Computed values

Task: estimate the DD-RSH-CAM result for SeO2Cl2 (space group Fdd2).
Answer: computed band gap 6.2 eV

Task: estimate the WC result for NaBiSTe (space group R3m).
Answer: computed band gap 1.4 eV

Task: estimate the HSE06 result for Sc4CoAu2Ga (space group R-3m).
Answer: computed band gap 0.0 eV

Q: What does r²SCAN give for Cu3In2 (space group P-3m1)?
A: The computed band gap is 0.0 eV.

Task: estimate the HISS result for TiCo₆Ge₆ (space group P6/mmm, No. 191).
Answer: computed band gap 0.0 eV

Task: estimate the evGW0@r²SCAN result for Ag₂ZnGa₂S₅ (space group Cm, No. 8).
Answer: computed band gap 1.9 eV

Q: What does HSE06 give for B2 RhAl (space group Pm-3m) (-0.75% biaxial strain in the (001) plane)?
A: The computed band gap is 0.0 eV.

Task: estimate the HSE06 result for Ag₃Mn₃VS₈ (space group R3̄m, No. 166) (under biaxial strain of +0.75% in the (0001) plane).
Answer: computed band gap 0.0 eV

Task: estimate the HSE06+D3 result for CH3F2NOS (space group P-1) (+2% biaxial strain in the (100) plane).
Answer: computed band gap 6.9 eV

Task: estimate the vdW-DF result for Au₅AgSb (space group P4/mmm, No. 123) ((100) biaxial strain, ε∥ = -4.5%, ε⊥ = 0).
Answer: computed band gap 0.0 eV

Task: estimate the r²SCAN result for W₃NbS₆Te₂ (space group Imm2, No. 44).
Answer: computed band gap 0.0 eV

Q: What does r²SCAN give for Co₆Zn₃Al₂Ga (space group Cmmm, No. 65)?
A: The computed band gap is 0.0 eV.